Simulation summary

1. Ga5AlPSb5 [P1], neutral Al-on-Sb antisite (site 2 of 5), 24-atom cell, from the pure elements: LDA (remark: doubtful: it includes the strain energy of another functional's geometry) formation enthalpy 1.36 eV
2. Sn2O3 [R-3], sheet, 2 layers: HSE06 CBM effective mass 0.82 m0
3. Ag$_6$Cu [R$\bar{3}$], neutral nitrogen interstitial defect, supercell of 28 atoms, under copper-rich conditions: PET-OMat-S (machine-learned potential) formation enthalpy 2.46 eV
4. RhAl$_3$ [P6$_3$/mmc], (0001) surface plane, thickness t = 7.7 Å: r²SCAN mean nearest-neighbour distance 2.499 Å, separation of the film's two opposite outermost atomic planes 6.310 Å, shortest interatomic distance 2.465 Å
5. WMn$_2$Si [Fm$\bar{3}$m], (1 1 0) surface plane, thickness t = 10.1 Å: PET-OMat-S (machine-learned potential) surface formation energy 2.59 J/m2
6. CuIn4AlSe8 [P-42m]: HSE06 formation energy per atom -0.69 eV per atom
7. CuMnBr$_6$ [C2/m]: r2SCAN+rVV10 near-Fermi-level density of states (DOS, window half-width ≈ 0.4 eV) 0.367 states/eV per atom, spin polarization near the Fermi level -0.88 %, maximum local spin moment 3.188 μ_B
8. MgAgPdAl2 [P-1]: rSCAN (remark: doubtful: it includes the strain energy of another functional's geometry) formation energy per atom -0.38 eV per atom
9. ZrTaSn$_2$Se$_8$ [P2/m], 2D sheet, 1-layer-thick film: rMS-RPBEl near-Fermi-level density of states (DOS, window half-width ≈ 0.2 eV) 0.159 states/eV per atom
10. Pd [Fm-3m], Ta substituting for Pd, 6.25% Ta: PBEsol+DMFT largest paramagnetic-state d-shell local moment at long times 0.066 μ_B, largest equal-time local magnetic moment of any d shell 0.705 μ_B
11. ZrSnS4 [C2/m], neutral Sn interstitial, 36-atom cell, from the pure elements: LDA (remark: doubtful: it includes the strain energy of another functional's geometry) formation enthalpy -0.17 eV
12. Y$_5$Cu$_4$Ga [P4/mmm], (1 1 0) surface plane, thickness t = 7.3 Å: GGA-PBEsol surface formation energy 1.23 J/m2